Computed values

tetragonal Ti₂Rh₄Ni₂B (101) (space group I4/mmm) (17.7 Å film) was studied in r²SCAN, where its work function Φ equals 5.25 eV.

hexagonal Ti₃Ni₃GeSi₂ (101̄0) (space group P6̄2m) (5.3 Å film) was studied in HSEsol, where its work function Φ equals 3.54 eV.

A film with its surfaces parallel to the (110) planes of BaZn (about 11 Å thick) was studied in HSE06 (remark: doubtful), where its work function Φ equals 2.49 eV.

Within PBEsol, a film with its surfaces parallel to the (0001) planes of Ca₂Mg₄Zn (about 15 Å thick (on the ordered crystal's own axes)) is found to have a work function Φ of 3.78 eV.

The (100) surface of Mn2AlSi (space group I4/mmm) (7.5 Å film) was studied in AM05, where its work function Φ equals 4.28 eV.

tetragonal Fe₂Ni₃Cu (110) (space group P4/mmm) (10.5 Å film) was studied in PBEsol, where its work function Φ equals 4.81 eV.

Within LDA, tetragonal U₂N₂Te (101) (space group I4/mmm) (3.7 Å film) is found to have a work function Φ of 2.65 eV.

Within LDA, hexagonal Mg₃NiIn₃Ge₂ (101̄0) (space group P6̄2m) (6.3 Å film) is found to have a work function Φ of 4.41 eV.

Within HSE06, a film with its surfaces parallel to the (112̄0) planes of ZrAuGa (about 9 Å thick, with Ag for the outermost Au) is found to have a work function Φ of 4.39 eV.

tetragonal CrIr₂Zn (110) (space group P4/mmm) (5.8 Å film) was studied in vdW-DF-cx (remark: doubtful), where its work function Φ equals 4.76 eV.

tetragonal MnAl (101) (space group I4₁/amd) (6.6 Å film) was studied in AM05, where its work function Φ equals 3.55 eV.

Within PBEsol, tetragonal Pt₈Pd (110) (space group I4/mmm) (5.9 Å film) is found to have a work function Φ of 5.77 eV.

monoclinic HfTi₄MoN₆ (100) (space group C2/m) (9.1 Å film) was studied in HSE06, where its work function Φ equals 3.38 eV.

Within r²SCAN, the (101) surface of CoSn4 (space group P4/nbm) (8.3 Å film) is found to have a work function Φ of 4.42 eV.

Within PBEsol, tetragonal TiVC (110) (space group I4₁md) (6.4 Å film) is found to have a work function Φ of 4.16 eV.

The (10-10) surface of Sr2Au3Al6 (space group P-62m) (6.9 Å film) was studied in r²SCAN, where its work function Φ equals 3.43 eV.